Relaxed structures from a DFT study of an ordered monolayer of the alkene C13H24 (Ge-H* + R-CH=CH2 → Ge-CH2CH2R*, R = undec-10-enyl) on Ge(100)-(2×1), with one H on each dimer atom; 3.13 molecules per nm², 1 per cell

They can include metastable forms, forms that only their symmetry keeps from distorting, and reference structures, such as a clean host or a free molecule. Many lattices were held, and may come from another functional. Learned potentials proposed many of the starting structures, and made any amorphous part.

A slab (13 C, 14 Ge and 30 H atoms), relaxed in rev-vdW-DF2 with the first 8 atoms held:
57
Lattice="5.6567 -5.6567 0 2.8284 2.8284 0 0 0 48" pbc="T T F"
H 4.811 -3.675 1
H 6.503 -1.982 1
H 1.98 -0.848 1.007
H 3.677 0.848 1.007
Ge 5.657 -2.828 1.937
Ge 2.828 0 1.937
Ge 4.243 -1.414 3.352
Ge 1.414 1.414 3.352
Ge 2.847 -2.846 4.798
Ge 8.462 -2.806 4.791
Ge 1.409 -1.405 6.164
Ge 7.071 -1.418 6.316
Ge 2.821 0.012 7.567
Ge 5.667 -2.842 7.81
Ge 4.154 -1.36 9.123
Ge 1.497 1.343 9.175
Ge 5.102 0.513 10.396
Ge 0.541 -0.521 10.484
H 5.53 -3.581 11.819
H 5.448 0.122 11.858
H 6.933 -1.689 12.261
C 0.298 0.028 12.397
C 5.158 -4.334 12.544
H 1.326 0.141 12.79
H 2.66 2.02 12.947
H 4.743 -1.727 13.25
H 3.343 -2.65 13.783
C 5.209 -3.718 13.949
C 4.395 -2.426 14.037
H 6.264 -3.518 14.221
H 4.013 0.259 14.613
H 4.835 -4.45 14.691
H 2.573 -0.656 15.071
C 4.431 -1.719 15.389
C 3.61 -0.427 15.386
H 5.477 -1.49 15.669
H 3.248 2.283 15.971
H 4.044 -2.397 16.174
H 1.767 1.403 16.359
C 3.584 0.287 16.737
C 2.798 1.597 16.716
H 4.62 0.483 17.072
H 5.292 -4.176 17.342
H 3.149 -0.39 17.498
H 6.611 -2.208 17.652
C 7.629 -2.041 18.05
C 2.74 2.294 18.076
H 0.941 -0.35 18.436
H 4.539 -2.109 18.727
H 2.279 1.612 18.817
C 4.702 -4.2 19.43
C 4.054 -2.849 19.379
H 5.728 -4.097 19.837
H 2.539 -1.485 19.967
C 2.957 -2.491 20.052
H 6.981 -2.025 20.13
H 5.263 -0.362 20.711

A slab (13 C, 14 Ge and 30 H atoms), relaxed in rev-vdW-DF2 with the first 8 atoms held:
57
Lattice="5.6567 -5.6567 0 2.8284 2.8284 0 0 0 48" pbc="T T F"
H 4.811 -3.675 1
H 6.503 -1.982 1
H 1.98 -0.848 1.007
H 3.677 0.848 1.007
Ge 5.657 -2.828 1.937
Ge 2.828 0 1.937
Ge 4.243 -1.414 3.352
Ge 1.414 1.414 3.352
Ge 5.634 -5.634 4.788
Ge 2.853 -2.853 4.803
Ge 4.234 1.419 6.155
Ge 4.254 -4.254 6.327
Ge 2.813 0.011 7.554
Ge 5.67 -2.842 7.825
Ge 4.151 -1.336 9.105
Ge 1.507 1.321 9.188
Ge 5.171 0.472 10.444
Ge 0.564 -0.563 10.493
H 0.155 -0.156 11.947
H 6.114 -1.289 11.967
C 5.877 -0.232 12.181
H 4.01 -2.552 12.358
H 3.987 -0.598 13.171
C 4.951 -0.102 13.388
H 1.873 -1.866 13.558
H 5.502 -2.745 13.963
H 7.115 -2.032 13.988
C 6.165 -2.085 14.554
C 5.545 -0.688 14.683
H 3.477 -2.823 15.086
H 6.441 -4.777 15.215
H 4.742 -0.725 15.441
H 2.389 1.606 15.359
C 7.057 -4.116 15.856
C 6.419 -2.727 15.918
H 5.456 -2.802 16.46
H 7.054 -2.058 16.529
H 1.655 -1.138 16.546
H 3.229 -0.373 16.776
C 2.22 -0.465 17.221
C 1.556 0.911 17.242
H 6.22 -4.822 17.725
H 5.357 -0.321 17.894
H 2.148 1.592 17.884
H 4.07 -2.329 18.148
C 3.059 -2.46 18.578
C 2.337 -1.112 18.602
H 1.327 -1.247 19.032
H 6.142 -2.375 19.246
H 2.865 -0.422 19.287
C 6.632 -1.648 19.908
C 3.18 -3.114 19.962
H 4.99 -0.369 20.394
H 8.117 -3.042 20.503
C 4.889 -4.857 20.588
H 3.755 -2.463 20.643
H 5.417 -4.17 21.255

A slab (13 C, 14 Ge and 30 H atoms), relaxed in rev-vdW-DF2 with the first 8 atoms held:
57
Lattice="5.6567 -5.6567 0 2.8284 2.8284 0 0 0 48" pbc="T T F"
H 4.811 -3.675 1
H 6.503 -1.982 1
H 1.98 -0.848 1.007
H 3.677 0.848 1.007
Ge 5.657 -2.828 1.937
Ge 2.828 0 1.937
Ge 4.243 -1.414 3.352
Ge 1.414 1.414 3.352
Ge 5.635 -5.634 4.788
Ge 2.853 -2.853 4.803
Ge 1.408 -1.408 6.155
Ge 4.254 -4.253 6.327
Ge 2.817 0.012 7.554
Ge 5.669 -2.84 7.824
Ge 4.169 -1.317 9.106
Ge 1.508 1.323 9.183
Ge 2.358 -2.336 10.445
Ge 0.562 -0.56 10.488
H 0.151 -0.149 11.94
H 4.048 -3.355 12.015
C 5.817 -0.266 12.188
H 5.276 -1.22 12.305
H 3.486 -1.333 13.342
C 2.826 -2.215 13.426
H 4.625 1.018 13.474
H 7.053 -1.829 13.955
H 5.256 -3.325 14.484
C 4.337 -3.887 14.741
C 3.114 -2.966 14.739
H 5.059 -0.752 14.997
H 2.32 1.991 15.317
H 3.213 -2.228 15.558
H 0.823 0.218 15.81
C 8.291 -2.942 16.096
C 7.327 -1.757 16.093
H 6.333 -2.119 16.421
H 3.165 0.05 16.698
H 4.816 -3.849 16.857
H 4.567 1.004 17.186
C 3.53 0.75 17.475
C 2.673 2.013 17.455
H 7.296 -3.897 17.76
H 3.914 -1.954 18.086
H 0.214 -0.107 18.223
H 5.38 -1.048 18.46
C 4.356 -1.252 18.82
C 3.542 0.041 18.829
H 2.503 -0.183 19.136
H 4.63 -4.019 19.475
H 3.942 0.728 19.601
C 5.096 -3.279 20.14
C 4.428 -1.938 20.193
H 3.394 -2.06 20.573
H 6.622 -4.628 20.734
C 6.189 -3.628 20.823
H 4.951 -1.285 20.915
H 6.693 -2.928 21.496
